Within HSE06 on r2SCAN geometries, an O atom (bonded to 1 In and 3 Zn; to 1 In and 2 Zn without the defect; 3.05 Å from the defect) at interstitial H (charge -1; as H on metal; nearest metals Zn at 1.5 Å, Zn at 1.8 Å, Zn at 1.9 Å, Zn at 2.9 Å and Zn at 3.4 Å) in non-crystalline In–Ga–Zn oxide with [In]:[Ga]:[Zn] = 2:1:3 (remark: such values missed their lab check; a learned potential made the glass; usually not the lowest form at this charge; includes a lasting rearrangement of the glass) is found to have a quadrupole coupling C_Q of ¹⁷O of 3.34 MHz.